DFT results

According to DFT-r2SCAN, cubic V<sub>6</sub>FeNi (Pm-3) has a largest spin moment within a sphere of 1.48 μB.
According to DFT-r2SCAN, YbH2 (P63/mmc) has a wavelength (dip in reflectance) of 700 nm and a reflectance (dip in reflectance) of 32 %.
According to DFT-r2SCAN, Sr2Au3Ga (Fmmm) has a states at Fermi level with spin-orbit coupling of 0.54 per eV per atom.
According to r2SCAN+rVV10, Ta2Te2Se (C2/m) has a formation energy of -0.54 eV/atom.